Calculated properties

r2SCAN molecular dynamics gives the recoil ejection of Cl from the surface of OH-terminated a-Al2O3, reconstructed, then dosed with HCl at 3.6 nm⁻² (kick along the outward normal to the Cl atom, which has no covalent bonds to the surface and is outermost, 1.11 nm² cell at 0 K) (remark: not checked against measurements; it's an ion on the surface but leaves neutral, so this includes moving an electron; a learned potential made the glass; from the kinematics of one elastic head-on hit from behind, so not a sputtering threshold) a kinematic minimum of the He ion energy for producing the threshold recoil of 18.2 eV, a kinematic minimum of the Ne ion energy for producing the threshold recoil of 7.18 eV, a kinematic minimum of the Ar ion energy for producing the threshold recoil of 6.66 eV, a kinematic minimum of the Kr ion energy for producing the threshold recoil of 7.95 eV, a kinematic minimum of the Xe ion energy for producing the threshold recoil of 9.92 eV and a critical electron-beam energy for recoil ejection of 97.9 keV.
r2SCAN molecular dynamics predicts that the recoil ejection of O from the surface of clean Al(110) + 8.9 O/nm² (0.90 nm² slab at 0 K, outermost O launched along the outward normal, 2 bonds to substrate Al) (remark: this method missed its lab check on differences between elements' cohesive energies; from the kinematics of one elastic head-on hit from behind, so not a sputtering threshold) has a kinematic minimum of the He ion energy for producing the threshold recoil of 16.7 eV, a kinematic minimum of the Ne ion energy for producing the threshold recoil of 10.9 eV, a kinematic minimum of the Ar ion energy for producing the threshold recoil of 13.1 eV, a kinematic minimum of the Kr ion energy for producing the threshold recoil of 19.9 eV, a kinematic minimum of the Xe ion energy for producing the threshold recoil of 27.7 eV and a critical electron-beam energy for recoil ejection of 72.9 keV.